{"compound": "solid W(C₂HF₆P)(CO)₅ (SMILES of C₂HF₆P: FC(F)(F)PC(F)(F)F)", "system": "molecular crystal, space group P-1, 2 formula units per primitive cell", "method": "rev-vdW-DF2", "remark": "this method missed its lab check on differences between like compounds", "change in zero-point energy on sublimation [kJ/mol]": -3.6}
{"compound": "solid Zn(tmeda)(C8H4F3O2S)2 (C8H4F3O2S has SMILES O=C(C=C([O-])C(F)(F)F)c1cccs1)", "system": "molecular crystal, space group P21/c, 4 formula units per primitive cell", "method": "rev-vdW-DF2", "remark": "this method missed its lab check on differences between like compounds", "change in zero-point energy on sublimation [kJ/mol]": -3.9}
{"compound": "sublimation Ga2(NHtBu)2Cl4(s) → Ga2(NHtBu)2Cl4(g)", "system": "molecular crystal, space group P21/c, 2 formula units per primitive cell", "method": "rev-vdW-DF2", "remark": "this method missed its lab check on differences between like compounds", "change in zero-point energy on sublimation [kJ/mol]": -1.7}
{"compound": "sublimation 1/2 Al2(NEt2)2H4(s) → AlC4H12N(g)", "system": "molecular crystal, space group P21/c, 2 formula units per primitive cell", "method": "rev-vdW-DF2", "remark": "this method missed its lab check on differences between like compounds", "change in zero-point energy on sublimation [kJ/mol]": -6.8}
{"compound": "reaction Mo₂Cl₁₀(cr) = Mo₂Cl₁₀(g)", "system": "molecular crystal, space group C2/m, 3 formula units per primitive cell", "method": "rev-vdW-DF2", "remark": "this method missed its lab check on differences between like compounds; the crystal's electronic state is unsure", "change in zero-point energy on sublimation [kJ/mol]": -2.1}
{"compound": "sublimation Sb2Cl10(s) → Sb2Cl10(g) (SMILES [Cl][Sb-]1([Cl])([Cl])([Cl])[Cl+][Sb-]([Cl])([Cl])([Cl])([Cl])[Cl+]1)", "system": "molecular crystal, space group P21/c, 4 formula units per primitive cell", "method": "rev-vdW-DF2", "remark": "this method missed its lab check on differences between like compounds", "change in zero-point energy on sublimation [kJ/mol]": -1.9}